Computed values

Au₇Co [Fm3̄m] | MACE-MPA-0 (machine-learned potential) (remark: not the ground state) | bulk modulus 136 GPa
SnCSi₃ [Cm] | DFT-HSE06 | cell volume per atom 17.8 Å3/atom